Computed values

Task: estimate the r2SCAN on r2SCAN+rVV10 geometries result for a Si atom (in a molecule with no bond to the surface; bonded to 3 H and N) of intact adsorbed SiH3(NiPr2) on low-cristobalite SiO₂ (101) facet terminated by single silanols at 4.9/nm² (surface coverage 0.61 nm⁻²).
Answer: ground-state q_Bader(Si) 2.73 e, q_Bader(Si) with the core hole (hole charge included) 2.05 e and number of electrons gained by the adsorbate on core-hole formation from Bader analysis, which overestimates the charge transfer 0.07

Task: estimate the r2SCAN on r2SCAN+rVV10 geometries result for a surface Si atom (bonded to 3 Si, and to Al of the adsorbate; 0.4 Å below the adsorbate-free surface's top heavy atom) beside intact adsorbed AlCl3 on bare Si(100), with buckled dimers (p(2×2)) (coverage 0.85 per nm²).
Answer: ground-state q_Bader(Si) -0.47 e and q_Bader(Si) with the core hole (hole charge included) -1.59 e